Computed values

At the r2SCAN+rVV10 level, Hf(NMe2)4 adsorbed on W(110), with half a layer of O in threefold hollows (2×1) (coverage 0.88 per nm², intact) (remark: partly dissociated, with a bond stretched by over 18%; at best metastable, as a reacted form is lower in r2SCAN+rVV10) shows a shortest bond from adsorbate N to surface W of 2.30 Å, a shortest bond from adsorbate Hf to surface O of 2.20 Å, a largest change in Hf-N bond length on adsorption of 0.441 Å, a largest change in C-N bond length on adsorption of 0.045 Å and a largest change in C-H bond length on adsorption of -0.011 Å.